Computed values

1. gas-phase reaction MoHCl₃ + H₂ → MoH₂Cl₂ + HCl: transition-state theory with Eckart tunneling on CCSD(T)//ωB97X-D3(BJ) (remark: the same calculation in ωB97M-V missed its lab check on rates; its basis overbinds saddles with such heavy atoms, so the barrier is probably too low) log10 of the bimolecular rate constant in cm³/(molecule·s) at 100 °C (high-pressure limit) -30.3, log10 of the bimolecular rate constant in cm³/(molecule·s) at 200 °C (high-pressure limit) -26.3, log10 of the bimolecular rate constant in cm³/(molecule·s) at 300 °C (high-pressure limit) -23.7, log10 of the bimolecular rate constant in cm³/(molecule·s) at 400 °C (high-pressure limit) -21.8
2. bimolecular gas-phase exchange SiH₂I₂ + Ga(CH₃)₃ → SiHI₂CH₃ + GaH(CH₃)₂: transition-state theory with Eckart tunneling on PW6B95-D3(BJ)//ωB97X-D3(BJ) (remark: not checked against measurements) log10 of the bimolecular rate constant in cm³/(molecule·s) at 100 °C (high-pressure limit) -26.6, log10 of the bimolecular rate constant in cm³/(molecule·s) at 200 °C (high-pressure limit) -24.2, log10 of the bimolecular rate constant in cm³/(molecule·s) at 300 °C (high-pressure limit) -22.7, log10 of the bimolecular rate constant in cm³/(molecule·s) at 400 °C (high-pressure limit) -21.6
3. gas-phase silyl group transfer between SiH₃N(CH₃)₂ and Si₂Cl₆ producing SiH₃SiCl₃ and SiCl₃N(CH₃)₂: transition-state theory with Eckart tunneling on PBE0-D3(BJ)//ωB97X-D3(BJ) (remark: not checked against measurements) log10 of the bimolecular rate constant in cm³/(molecule·s) at 100 °C (high-pressure limit) -32.6, log10 of the bimolecular rate constant in cm³/(molecule·s) at 200 °C (high-pressure limit) -29.2, log10 of the bimolecular rate constant in cm³/(molecule·s) at 300 °C (high-pressure limit) -26.9, log10 of the bimolecular rate constant in cm³/(molecule·s) at 400 °C (high-pressure limit) -25.3
4. gas-phase Ir(acac)(CO)₂ + PH₃ → Ir(PH₂)(CO)₂ + Hacac, Hacac: acetylacetone (enol), acac: acetylacetonate: transition-state theory with Eckart tunneling on r2SCAN-D4//ωB97X-D3(BJ) (remark: the same calculation in ωB97M-V missed its lab check on rates; in ωB97M-V at 300 °C it's limited by the products' separation, so only an upper bound) log10 of the bimolecular rate constant in cm³/(molecule·s) at 100 °C (high-pressure limit) -26.0, log10 of the bimolecular rate constant in cm³/(molecule·s) at 200 °C (high-pressure limit) -22.0, log10 of the bimolecular rate constant in cm³/(molecule·s) at 300 °C (high-pressure limit) -19.3, log10 of the bimolecular rate constant in cm³/(molecule·s) at 400 °C (high-pressure limit) -17.5
5. gas-phase proton-transfer ligand exchange between NiCl₂ and HN(CH₃)₂ forming Ni(N(CH₃)₂)Cl + HCl: transition-state theory with Eckart tunneling on CCSD(T)//ωB97X-D3(BJ) (remark: the same calculation in ωB97M-V missed its lab check on rates; the pair may be trapped as a complex; its basis overbinds saddles with such heavy atoms, so the barrier is probably too low) log10 of the bimolecular rate constant in cm³/(molecule·s) at 100 °C (high-pressure limit) -19.3, log10 of the bimolecular rate constant in cm³/(molecule·s) at 200 °C (high-pressure limit) -18.0, log10 of the bimolecular rate constant in cm³/(molecule·s) at 300 °C (high-pressure limit) -17.1, log10 of the bimolecular rate constant in cm³/(molecule·s) at 400 °C (high-pressure limit) -16.4
6. gas-phase reaction GeH₄ + CH₃CH(CH₃)OH → GeH₃OCH(CH₃)₂ + H₂: transition-state theory with Eckart tunneling on ωB97M-V//ωB97X-D3(BJ) (remark: this method missed its lab check on rates) log10 of the bimolecular rate constant in cm³/(molecule·s) at 100 °C (high-pressure limit) -37.9, log10 of the bimolecular rate constant in cm³/(molecule·s) at 200 °C (high-pressure limit) -32.8, log10 of the bimolecular rate constant in cm³/(molecule·s) at 300 °C (high-pressure limit) -29.4, log10 of the bimolecular rate constant in cm³/(molecule·s) at 400 °C (high-pressure limit) -27.0
7. gas-phase ligand exchange MoCp2Cl2 + Al(CH3)3 → Mo(CH3)Cp2Cl + Al(CH3)2Cl: transition-state theory with Eckart tunneling on ωB97M-V//ωB97X-D3(BJ) (remark: not checked against measurements; spin-contaminated; a far lower saddle may exist; another path may be far faster) log10 of the bimolecular rate constant in cm³/(molecule·s) at 100 °C (high-pressure limit) -19.4, log10 of the bimolecular rate constant in cm³/(molecule·s) at 200 °C (high-pressure limit) -18.6, log10 of the bimolecular rate constant in cm³/(molecule·s) at 300 °C (high-pressure limit) -18.0, log10 of the bimolecular rate constant in cm³/(molecule·s) at 400 °C (high-pressure limit) -17.6
8. abstraction Ru(CH2CHCHCH2)(PhEt)(g) + Br(g) → Ru(cyclo[C(CHCH₃)CHCHCHCHCH])(CH₂CHCHCH₂)(g) + HBr(g), PhEt: ethylbenzene: transition-state theory with Eckart tunneling on PBE0-D3(BJ)//ωB97X-D3(BJ) (remark: not checked against measurements; the pair may be trapped as a complex) log10 of the bimolecular rate constant in cm³/(molecule·s) at 100 °C (high-pressure limit) -9.6, log10 of the bimolecular rate constant in cm³/(molecule·s) at 200 °C (high-pressure limit) -9.5, log10 of the bimolecular rate constant in cm³/(molecule·s) at 300 °C (high-pressure limit) -9.6, log10 of the bimolecular rate constant in cm³/(molecule·s) at 400 °C (high-pressure limit) -9.7
9. gas-phase silylation NbH3Cp2 + SiH4 → NbH2(SiH3)Cp2 + H2: transition-state theory with Eckart tunneling on r2SCAN-D4//ωB97X-D3(BJ) (remark: not checked against measurements; a lower saddle may exist) log10 of the bimolecular rate constant in cm³/(molecule·s) at 100 °C (high-pressure limit) -40.6, log10 of the bimolecular rate constant in cm³/(molecule·s) at 200 °C (high-pressure limit) -34.9, log10 of the bimolecular rate constant in cm³/(molecule·s) at 300 °C (high-pressure limit) -31.1, log10 of the bimolecular rate constant in cm³/(molecule·s) at 400 °C (high-pressure limit) -28.4
10. bimolecular oxidative-addition reaction between Pt(PF₃)₃(g) and CH₃CH₂I(g) producing Pt(C₂H₅)I(PF₃)₃(g): transition-state theory with Eckart tunneling on PBE0-D3(BJ)//ωB97X-D3(BJ) (remark: the same calculation in ωB97M-V missed its lab check on rates; may be far slower at low pressure; backside and radical paths weren't searched) log10 of the bimolecular rate constant in cm³/(molecule·s) at 100 °C (high-pressure limit) -29.0, log10 of the bimolecular rate constant in cm³/(molecule·s) at 200 °C (high-pressure limit) -26.1, log10 of the bimolecular rate constant in cm³/(molecule·s) at 300 °C (high-pressure limit) -24.2, log10 of the bimolecular rate constant in cm³/(molecule·s) at 400 °C (high-pressure limit) -22.8
11. gas-phase reaction SnClF₃ + HF → SnF₄ + HCl: transition-state theory with Eckart tunneling on ωB97M-V//ωB97X-D3(BJ) (remark: this method missed its lab check on rates) log10 of the bimolecular rate constant in cm³/(molecule·s) at 100 °C (high-pressure limit) -20.3, log10 of the bimolecular rate constant in cm³/(molecule·s) at 200 °C (high-pressure limit) -18.8, log10 of the bimolecular rate constant in cm³/(molecule·s) at 300 °C (high-pressure limit) -17.8, log10 of the bimolecular rate constant in cm³/(molecule·s) at 400 °C (high-pressure limit) -17.0
12. bimolecular gas-phase exchange SnH₃(CH₃) + AlH₃ → SnH₄ + AlH₂(CH₃): transition-state theory with Eckart tunneling on r2SCAN-D4//ωB97X-D3(BJ) (remark: not checked against measurements) log10 of the bimolecular rate constant in cm³/(molecule·s) at 100 °C (high-pressure limit) -17.3, log10 of the bimolecular rate constant in cm³/(molecule·s) at 200 °C (high-pressure limit) -16.4, log10 of the bimolecular rate constant in cm³/(molecule·s) at 300 °C (high-pressure limit) -15.8, log10 of the bimolecular rate constant in cm³/(molecule·s) at 400 °C (high-pressure limit) -15.3
13. gas-phase reaction Rh(CH₃O)₂Cl + CH₃OH → Rh(CH₃O)₃ + HCl: transition-state theory with Eckart tunneling on PBE0-D3(BJ)//ωB97X-D3(BJ) (remark: the same calculation in ωB97M-V missed its lab check on rates) log10 of the bimolecular rate constant in cm³/(molecule·s) at 100 °C (high-pressure limit) -22.0, log10 of the bimolecular rate constant in cm³/(molecule·s) at 200 °C (high-pressure limit) -20.4, log10 of the bimolecular rate constant in cm³/(molecule·s) at 300 °C (high-pressure limit) -19.3, log10 of the bimolecular rate constant in cm³/(molecule·s) at 400 °C (high-pressure limit) -18.5
14. gas-phase reaction CoCp(CO)2 + Si(OH)(OSiH3)3 → Co(OH)(CO)2 + Si(OSiH3)3(cyclo[CHCHCHCHCH]), second reactant: a molecular model of a lone silanol; surface modeled: silica: transition-state theory with Eckart tunneling on PBE0-D3(BJ)//ωB97X-D3(BJ) (remark: not checked against measurements; another of the model's groups binds in the highest saddle, which may lie too low; needs a change of spin, so may be far slower; another path, which needs no crossing of spins, may set the rate) log10 of the HPL rate coefficient (cm³ molecule⁻¹ s⁻¹) on the triplet PES at 100 °C -38.9, log10 of the HPL rate coefficient (cm³ molecule⁻¹ s⁻¹) on the triplet PES at 200 °C -33.9, log10 of the HPL rate coefficient (cm³ molecule⁻¹ s⁻¹) on the triplet PES at 300 °C -30.9, log10 of the HPL rate coefficient (cm³ molecule⁻¹ s⁻¹) on the triplet PES at 400 °C -28.7
15. gas-phase reaction Ta(CH₃)₃Cl₂ + N₂H₄ → Ta(NH₂NH)(CH₃)₂Cl₂ + CH₄: transition-state theory with Eckart tunneling on r2SCAN-D4//ωB97X-D3(BJ) (remark: the same calculation in ωB97M-V missed its lab check on rates) log10 of the bimolecular rate constant in cm³/(molecule·s) at 100 °C (high-pressure limit) -17.7, log10 of the bimolecular rate constant in cm³/(molecule·s) at 200 °C (high-pressure limit) -17.3, log10 of the bimolecular rate constant in cm³/(molecule·s) at 300 °C (high-pressure limit) -17.0, log10 of the bimolecular rate constant in cm³/(molecule·s) at 400 °C (high-pressure limit) -16.7
16. gas-phase silylation WH2Cp2 + SiHCl3 → WH(SiCl3)Cp2 + H2: transition-state theory with Eckart tunneling on PW6B95-D3(BJ)//ωB97X-D3(BJ) (remark: not checked against measurements) log10 of the bimolecular rate constant in cm³/(molecule·s) at 100 °C (high-pressure limit) -34.7, log10 of the bimolecular rate constant in cm³/(molecule·s) at 200 °C (high-pressure limit) -30.4, log10 of the bimolecular rate constant in cm³/(molecule·s) at 300 °C (high-pressure limit) -27.5, log10 of the bimolecular rate constant in cm³/(molecule·s) at 400 °C (high-pressure limit) -25.5